Computed values

ordered Mg0.5Hg0.5S0.75Se0.25 [R3m] by HSE06 => E_form -0.87 eV/atom
LiPtPd2 [P4/mmm] by HSE06 => minimum optical phonon frequency ω_min at the Γ point (imaginary modes negative) 124.5 cm^-1
ScIr2Cd [Fm-3m] by HSE06 => average DOS within approximately ±0.2 eV of the Fermi level 0.354 states/eV per atom, mean Fermi velocity ⟨v_F⟩ 8.853 10⁵ m/s
beta-MoSi2, +1.6% equibiaxial strain in (10-10) by PET-OMat-S+D3(BJ) (machine-learned potential) => ΔE vs. the undeformed cell 10.14 meV per atom, average in-plane stress (tensile positive) 7.457 GPa
Cd6SnS3Se4 [Cm], -1% biaxial strain in the (001) plane by PET-OMAD-S (machine-learned potential) => ΔE vs. the undeformed cell 1.469 meV per atom, average in-plane stress (tensile positive) -1.086 GPa
ordered In0.5Sc0.5N [P-3m1] by r²SCAN => shear modulus (VRH average) 64.87 GPa, Young's modulus (Voigt–Reuss–Hill average) 171.4 GPa, single-crystal elastic constant C11 228.3 GPa, single-crystal elastic constant C12 155.0 GPa, single-crystal elastic constant C13 107.0 GPa
Co2RhNi2Al5 [P4mm] by mBEEF (remark: doubtful) => atomic volume 11.8 Å3/atom
In2Ga4Te5Se [Cm], +3% biaxial strain in the (010) plane, other dimensions held by OFR2 => theoretical E_g 1.02 eV
MgSn3O4 [P4mm] by rev-vdW-DF2 => minimum optical phonon frequency ω_min at the Γ point (imaginary modes negative) 34.54 cm^-1
NbPtS2Se2 [Pm] by HSE06+D3(BJ) => average DOS within approximately ±0.2 eV of the Fermi level 0.338 states/eV per atom
WPtSe2Te2 [P-3m1] by r2SCAN+rVV10 => Poisson's ratio (Voigt–Reuss–Hill average) 0.247
Nb7Ti [I4/mmm] by HSEsol (remark: doubtful: the k-mesh, or the interpolation on it, may be too coarse) => shear modulus (VRH average) 23.39 GPa, Young's modulus (Voigt–Reuss–Hill average) 67.25 GPa, single-crystal elastic constant C11 213.2 GPa, single-crystal elastic constant C12 178.3 GPa, single-crystal elastic constant C44 9.69 GPa